DFT results

crystal  system  method  remark  lattice constant a [Å]  lattice constant c [Å]
Y-substituted wurtzite Al0.83Sc0.17N (4.17% cation-site substitution)  no applied stress, one SQS realization with cell contents Al38Sc8Y2N48  DFT (PBEsol)  not checked against measurements  3.215  5.028